{"formula": "aqueous cleavage of the Si-O bond of Si(OSiH3)2(SiH3)-OSiH3 (a cluster model of silicon's native oxide) by HF2⁻", "case": "3 additional explicit H₂O, etchant at 1 mol L⁻¹, associative reaction path", "xc": "B3LYP-D4/C-PCM", "remark": "this method missed its lab check", "Gibbs energy rise at 25 °C (between the two points that set ωB97M-V's barrier) [kJ/mol]": 65.4}
{"formula": "otherwise H-covered Si(111)", "case": "reaction Br* + H* → HBr(g) (recombinative desorption) at two neighbouring top atoms (Ge-Br and Ge-H), 1.15 nm² cell", "xc": "HSE06-D3(BJ)//r2SCAN+rVV10", "remark": "r2SCAN+rVV10 missed its lab check on barriers", "activation barrier [eV]": 2.47, "reverse barrier (from the adsorbed products) [eV]": 0.06, "overall barrier (largest rise from any state to a later one, desorption included) [eV]": 2.74}
{"formula": "dissociation of adsorbed RuCl₄ into RuCl₃* and Cl* on Al-terminated RuAl(100)", "xc": "RPBE//rev-vdW-DF2", "remark": "this method puts whole depositions too far uphill; a bond is so stretched that an adsorbate may be little more than its pieces", "reaction energy (each species adsorbed separately) [eV]": -0.48}
{"formula": "gaseous WClBr4", "case": "name: tetrabromochlorotungsten", "xc": "ωB97X-D3(BJ)", "W-Cl distance [Å]": 2.211, "shortest W-Br distance (center to ligand) [Å]": 2.386, "longest W-Br distance (center to ligand) [Å]": 2.438, "smallest Br-W-Br angle [degrees]": 88, "largest Br-W-Br angle [degrees]": 174, "smallest Br-W-Cl angle [degrees]": 93}
{"formula": "hydroxylated α-Al₂O₃ (0001) facet with bridge-bonded OH at a surface concentration of 15.3/nm²", "case": "C atom (in C8H10O2Ru; bonded to O and Ru; one of 2 alike) of the adsorbed product of the step Ru(dmbd)(CO)3 → Ru(dmbd)(CO)2* + CO (dmbd = 2,3-dimethylbutadiene), adsorbed at an areal density of 0.73/nm²", "xc": "r2SCAN on r2SCAN+rVV10 geometries", "remark": "the product may have lower forms", "Bader charge of C (ground state) [e]": 0.94, "Bader charge of C (with the core hole, counting its charge) [e]": 0.37, "adsorbate's gain of Bader electrons with the core hole (which overstates the charge transfer)": 0.14}
{"formula": "[Zr(C₅H₇O₂)(OH)(H₂O)₄]²⁺ in aqueous solution", "case": "pentagonal bipyramidal, singlet, ligand bound by 2 carbonyl O; ligand, in any protonation state: acetylacetonate", "xc": "ωB97M-V/SMD//B3LYP-D4 with 12 explicit outer waters", "total intrinsic atomic orbital charge on the outer waters [e]": 0.60}
{"formula": "GaN (gallium mononitride)", "case": "Hᵢ–Vac_Ga, charge -1, spin 1/2, about C1 symmetry, nucleus: Ga with 4 N at 1.93 to 1.96 Å, 1.93 Å from the atom with the most spin", "xc": "PBEsol on HSE06 geometries", "quadrupole coupling eQVzz/h of ⁶⁹Ga [MHz]": 12.6, "net spin on the atom (in its Voronoi cell) [electrons]": -0.003}
{"formula": "TaC (tantalum(IV) carbide)", "sg": "Fm-3m", "case": "slip by 1/2[1-10] on (110), 2% in-plane biaxial compression", "xc": "LDA on r2SCAN geometries", "remark": "not checked against measurements", "unstable stacking fault energy (relaxed only along the normal) [mJ/m²]": 1869}
{"formula": "clean TiN(100) surface", "case": "reaction [CHO2]* + MoCl5 → Cl* + [CHO2]MoCl4* at a full inhibitor layer of HCOOH (bound by HCOOH → CHO2* + ½ H2; 5.6 per nm²), surface cell area 1.78 nm²", "xc": "r2SCAN+rVV10", "remark": "not checked against measurements; from a constrained structure, not a true saddle; the adsorbed precursor is ionized, so this holds only at about one per cell", "activation barrier (from the adsorbed state) [eV]": 0.98}
{"formula": "wurtzite-type AlN(0001) layer contacted on both sides by grounded MoSi₂(110) electrodes", "case": "8 cation planes thick, tetragonal MoSi2 strained to fit the film, abrupt single-domain model, polarized from bottom to top, with one N moved from the film's outermost layer into the electrode at the top interface, one per 75 Å², neutral cell", "xc": "PBEsol on r2SCAN+rVV10 geometries", "remark": "not checked against measurements; an electrode reconstructed; includes the electrode's rearranging", "energy to move that N into the electrode [eV]": 4.27}
{"formula": "interfacial H at coincident Mo(110)/Ti(0001)", "case": "solute coverage 1 atom per 1.05 nm², 15:14 coincidence cell, 0.4° rotation, Ti strained 1.4% and -0.6%", "xc": "DFT (PBEsol)", "remark": "the same calculation in r2SCAN missed its lab check; an idealized interface, with no sites tried inside the Ti; the partner has distorted", "Rice-Wang change in the work of separation per solute atom (negative if embrittling) (solute on the Mo fracture surface) [eV]": -0.05}
{"formula": "clean Pt(111)", "case": "one impact of a neutral 6.8 eV Xe atom, configuration of maximum force on the projectile, approach at 45° from perpendicular, extrapolated incoming path passing two first-layer Pt atoms at 1.17 and 1.94 Å, target temperature 0 K", "xc": "r2SCAN+rVV10 on r2SCAN geometries", "remark": "not checked against measurements; one trajectory, not a mean", "potential energy (relative to the slab at rest and the projectile far away) [eV]": 2.72}
{"formula": "InGaZnO₄ (indium gallium zinc oxide)", "sg": "P2/m", "case": "Ptᵢ migration, with its cations ordered, path: the lowest for long-range travel along one line, charge +2", "xc": "DFT (r2SCAN)", "remark": "not checked against measurements", "migration barrier [eV]": 2.20}
{"formula": "surface-bound CH₃NHCH₂CH₂N(CH₃)CH₃ on silicon-terminated CoSi₂(111)", "xc": "RPBE//rev-vdW-DF2", "remark": "the same calculation in rev-vdW-DF2 missed its lab check", "adsorption energy (negative if bound) [eV]": -0.15, "formation energy (against CH4(g), NH3(g) and H2(g)) [eV]": 5.93}
{"formula": "the gas-phase silylation HfCl4 + SiHCl3 → Hf(SiCl3)Cl3 + HCl", "xc": "ωB97M-V//ωB97X-D3(BJ)", "Eckart tunneling factor at the highest transition state (100 °C)": 1.1, "Eckart tunneling factor at the highest transition state (200 °C)": 1.1, "Eckart tunneling factor at the highest transition state (300 °C)": 1, "Eckart tunneling factor at the highest transition state (400 °C)": 1}
{"formula": "Au (gold)", "sg": "Fm-3m", "case": "Sb on Au's site at the coherent twin boundary on (111)", "xc": "r2SCAN (VASP)", "Bader charge of Sb (on the site nearest the fault plane) [e]": 0.7, "shortest Sb-Au distance (on the site nearest the fault plane) [Å]": 2.962, "displacement of Sb off its site (on the site nearest the fault plane) [Å]": 0.00, "Bader charge of Sb (far from the fault) [e]": 0.7, "shortest Sb-Au distance (far from the fault) [Å]": 2.953, "displacement of Sb off its site (far from the fault) [Å]": 0.00}